MoW3V3 [P-1] / r2SCAN meta-GGA / electronic density of states near the Fermi level (within about 0.4 eV) 0.739 states/eV per atom